First-principles data

Formula	Space group	Case	Functional	Remark	Surface energy per unit area [J/m²]
cubic MgRuNiAl(110) surface	F-43m	12.6 Å film	SevenNet-l3i5 (machine-learned potential)	-	1.47
CuCdAlS3	Cm	(010) surface, 7.6 Å film	PBEsol	-	0.48
orthorhombic ZnVO3(100) surface	Pnma	10.2 Å film	r2SCAN	-	0.88
hexagonal MgYPd(10-10) surface	P-62m	6.4 Å film	r2SCAN	-	1.23
cubic Rh3Ga(311) surface	Pm-3m	11.4 Å film	AM05	doubtful: it includes the strain energy of another functional's geometry	2.26
monoclinic silver(I) tellurite(001) surface	P21/c	10.8 Å film	PBEsol	-	0.42
orthorhombic Co3Ni(100) surface	Pmmn	7.9 Å film	mBEEF	doubtful: it includes the strain energy of another functional's geometry	2.04
tetragonal CaCo2SiP(100) surface	I4mm	7.6 Å film	MACE-MPA-0 (machine-learned potential)	-	1.52